According to HSE06-D3(BJ)//r2SCAN+rVV10, the reaction Mo(CO)6 → Mo(CO)5* + CO at a full inhibitor layer of ethanethiol (bound by EtSH + OH* → C2H5S* + H2O; 4.5 per nm²), less one molecule per cell, on amorphous Al2O3 with 7.2 OH per 100 Å² of surface (surface cell area 1.11 nm²) (remark: not checked against measurements; one patch of a glass that a learned potential made; the slab has a lower form) has an ETS relative to the separated reactants of 0.51 eV, an energy barrier with respect to the adsorbed state of 1.26 eV, a reaction energy to the adsorbed products, relative to the separated reactants of 0.16 eV and a reaction energy from the separated reactants to the separated products of 0.17 eV.
According to PBE0-D3(BJ)//ωB97X-D3(BJ), the gas-phase dissociative electron attachment e⁻ + SnH2(NMe3) → SnH2⁻ + NMe3 (remark: not checked against measurements) has a 0 K thermochemical limit for the reaction of -0.20 eV.